First-principles data

Mg2NiIn8 (P4/mmm) by DFT-r2SCAN → ρλ product along the least favorable axis 13.0 ×10⁻¹⁶ Ω m²